compound	system	method	remark	result	experiment
chalcopyrite MgGeAs2(001) on cubic CuI(100)	-	r2SCAN+rVV10 with HSE06 band edges	not checked against measurements	valence-band edge of the film above that of the substrate -0.40 eV; conduction-band edge of the film above that of the substrate -1.45 eV	-
AlN/GaN heterostructure, (0001) orientation, at the in-plane lattice constant of Al0.5Ga0.5N	-	HSE06+SOC	this method failed a lab check: barrier for holes	valence-band edge of the first layer above that of the second layer -0.691 eV	the interface of AlN with GaN: valence band offset = 0.8 eV (GaN's edge is the higher, film, GaN/AlN growth order, on SiC or Al2O3, in situ XPS)
Pnma PtGe(011) on P-3m1 TiS2(0001)	-	r2SCAN+rVV10	this method failed a lab check: work of separation	ideal work of separation 0.78 J/m2	-
cubic TaC(100)/cubic GeTe(100) interface	-	r2SCAN+rVV10	this method failed a lab check: work of separation	ideal work of separation 0.81 J/m2	-
HfAl3/ZnSe(001) interface	-	r2SCAN with HSE06 band edges	this method failed its lab check	ΦBn 0.59 eV; ΦBp 1.70 eV	-
sulfur occupying the nitrogen site at the boundary between the AlN layer and the underlying GaN(0001)	2.85×10¹⁴ per cm²	r2SCAN	-	ΔE (substituting for N in bulk GaN, relative to the main interface site) -0.06 eV; substitutional impurity energy on the nitrogen site in the sixth atomic plane of GaN, referenced to the principal interface site -0.02 eV; energy of the N-site substitutional defect in the fourth atomic layer on the GaN side, relative to the primary interface site 0.00 eV; energy change on moving the impurity from the main interface site to the N site in the second atomic layer of GaN 0.10 eV; relative energy when substituting for N in the first AlN atomic layer (main interface site = 0) 0.42 eV; ΔE (substituting for N in bulk AlN, relative to the main interface site) 0.66 eV	-
Si2N2O(110)–Fe(110) interface	-	r2SCAN+rVV10	-	separation between the metal and substrate slabs 1.70 Å	-
CuSe2/Ge(110) interface	-	r2SCAN	-	interface energy per unit area 0.28 J/m2	-
Im-3m W(110) on P63/mmc Zn(0001)	-	r2SCAN+rVV10	-	ideal work of separation 3.19 J/m2; shortest nearest-neighbour distance across the interface 2.60 Å; work function of the film minus that of the substrate 0.63 eV	-
tetragonal Ni3P(110)/hexagonal BN(0001) interface	-	r2SCAN+rVV10	-	shortest nearest-neighbour distance across the interface 2.96 Å; interface dipole 0.84 eV	-
Ti-terminated TiB2(0001)–Au(001) interface	-	r2SCAN+rVV10	-	ideal work of separation 4.32 J/m2; adhesion work (no more than twice the surface energy of the metal) 2.79 J/m2; equilibrium contact angle 0 degrees; separation between the metal and substrate slabs 2.12 Å	-
P63/mmc Zn(0001) on Fm-3m BaSe(100)	-	r2SCAN+rVV10	this method failed a lab check: work of separation	ideal work of separation 0.68 J/m2	-
Al-terminated Ta2AlC(0001)–Sn(100) interface	-	r2SCAN+rVV10	-	ideal work of separation 1.83 J/m2; adhesion work (no more than twice the surface energy of the metal) 1.19 J/m2; equilibrium contact angle 0 degrees; separation between the metal and substrate slabs 2.50 Å	-
Sr(111) on NiGe(011) (MnP structure)	-	r2SCAN+rVV10	this method failed its lab check	ideal work of separation 2.14 J/m2; adhesion work (no more than twice the surface energy of the metal) 0.86 J/m2; equilibrium contact angle 0 degrees	-
Zr3Si2/Si(001) interface, with Se segregated at the interface	-	r2SCAN	-	interface energy per unit area 0.72 J/m2	-
Pm-3m SrZrO3(110) on P21/c SrBiO3(010)	-	r2SCAN+rVV10	-	ideal work of separation 2.36 J/m2; shortest nearest-neighbour distance across the interface 2.06 Å; interface dipole 0.13 eV	-
ScSi/α-Ga2O3(11-20) interface	-	r2SCAN	-	interface energy per unit area -4.86 J/m2	-
Gd/BP(001) interface	-	r2SCAN with HSE06 band edges	this method failed a lab check: a barrier's change between two contacts on one III–V crystal; this method failed a lab check: a barrier's change between two nitrides or other such compounds on Si or Ge; 4f levels left out	ΦBn 0.78 eV; ΦBp 1.17 eV	-
largely disordered Be3Hf/a-ZrO2 interface, with 7 O/nm² at the interface	-	r2SCAN with HSE06 band edges	a learned potential made the glass; doubtful	ΦBp 4.327 eV	-
Im-3m Ta(110) on Pnma Sb2Se3(100)	-	r2SCAN+rVV10	this method failed a lab check: work of separation	ideal work of separation 2.57 J/m2	-
Fm-3m NiSi2(110) on Cmcm AgCuS(010)	-	r2SCAN+rVV10 with HSE06 band edges	this method failed a lab check: a barrier's change between two metals on one substrate	ΦBn 0.61 eV; ΦBp 0.52 eV	-
a-Sc0.9Mg0.1O1.24N0.14–GaP interface	-	dielectric-dependent PBE0	a learned potential made the glass; this method failed its lab check	computed gate dielectric bandgap 4.809 eV	-
cubic LaSb(100)/monoclinic HfO2(11-1) interface	-	r2SCAN+rVV10	-	shortest nearest-neighbour distance across the interface 2.32 Å; interface dipole -0.01 eV	-
two-layer LuPS4 slab	-	r2SCAN+rVV10	this method failed a lab check: work of separation	W_sep 0.227 J/m2	-